Computed values

Compound & System & Method & Remark & Charge state of lowest formation energy over the whole Si band gap [e] \\
\hline
O vacancy near the interface of ZrO$_{2}$/SiO$_{2}$ on the Si(001) substrate & 2.3 Å into a-SiO$_{2}$ from interface 3, where SiO$_{2}$ meets ZrO$_{2}$ (second interface), site with 2 bonds to Si & TASK & one site in one model; shallow levels aren't counted & 0.00 \\
oxygen vacancy (V_O) in the vicinity of the Si$_{2}$N$_{2}$O/Si(001) interface & layer: amorphous Si$_{2}$N$_{2}$O, distance from interface 1: 2.3 Å, bonded atoms: 2 Si & DFT-HSE06 & one site in one model; shallow levels aren't counted & 0.00 \\
a Si dangling bond (backed by two O and one Si) with B in place of the Si near the interface of SiO2 on Si(111) & 1.4 Å into the amorphous SiO2 from interface 1 & DFT-r2SCAN & one site in one model; shallow levels aren't counted & 0.00 \\
regular Si atom (as a self-trapping site) near the interface of HfO2/SiO2 on Si(001) (model 2) & 1.9 Å into the amorphous SiO$_{2}$ film, measured from interface 1 (top (001) surface of Si in contact with SiO$_{2}$), site with 4-fold coordination to O & DFT-r2SCAN & one site in one model; shallow levels aren't counted & 0.00 \\
O_i near the interfaces of the Hf$_{0.5}$Zr$_{0.5}$O$_{2}$/SiO$_{2}$/Si(001) stack & 1.9 Å into the amorphous Hf0.5Zr0.5O2 from interface 3, the second interface of SiO2 with Hf0.5Zr0.5O2, bonded to 1 Hf + 1 O + 1 Zr at charge 0, bonded to 1 Hf + 1 Zr at charge -2 & DFT-HSE06 & one site in one model; shallow levels aren't counted; includes a wider rearrangement of the stack; the defect moves or rebonds away from this site; its depth differs with its charge & -2 \\
O interstitial near the Si$_{4}$O$_{5}$N$_{2}$–Si(001) interface & 0.5 Å into the amorphous Si4O5N2 from interface 1, bonded to 2 Si at charge 0 & DFT-r2SCAN & one site in one model; shallow levels aren't counted; the defect moves or rebonds away from this site & 0.00 \\
Si dangling bond backed by Si_2O, with added SH, in the interface region of HfO$_{2}$ on a Si(001) substrate & 0.6 Å from the bottom HfO$_{2}$/Si(001) interface (interface 2), on the Si side & HISS & one site in one model; shallow levels aren't counted; a lower structure may be missing; the passivant also bonds to other atoms & 0.00 \\